{"formula": "Sr2SnO4", "sg": "Cmce", "case": "Te substituting for Sn, 1 in 4", "xc": "r2SCAN", "a-axis length [angstrom]": 5.760, "lattice parameter b [angstrom]": 12.55, "lattice constant c [angstrom]": 5.903, "average bond length at the dopant site (6 nearest neighbors) [angstrom]": 2.138, "ΔV_atom/V_atom [%]": 2.503}
{"formula": "tetragonal Mg-Sc-Pd compound MgSc3Pd12", "sg": "P4/mmm", "case": "neutral palladium monovacancy (site 3 of 5), 32 atoms per supercell", "xc": "r2SCAN", "avg. 1NN radial relaxation around the defect (+ outward, − inward) [angstrom]": -0.034, "largest displacement of a host atom [angstrom]": 0.059}
{"formula": "tantalum molybdenum carbide (TaMo2C)", "case": "(11-20) surface slab, with a thickness of about 8 Å, orientation given in the ordered crystal's own axes", "xc": "r2SCAN", "work function Φ [eV]": 3.87}
{"formula": "tetragonal Nb-Mo-Ga compound Nb2MoGa2(100) surface", "sg": "P4/mbm", "case": "film thickness 10.1 Å", "xc": "r2SCAN+SOC", "N(E) within ~0.2 eV of E_F [states/eV per atom]": 0.661}